formula, space group, functional, me* (DOS) [mₑ], electron effective density of states (Nc) at 300 K [cm^-3], energy offset of the next same-spin conduction band [eV], energy distance to the bottom of the conduction band of opposite spin [eV], mh* [mₑ], "m*_DOS,h [mₑ]"
Nb2CoCa2O8, C2/c, r2SCAN+U, 6.2, 3.9e+20, 0.00, 0.24, 6.5, 4.3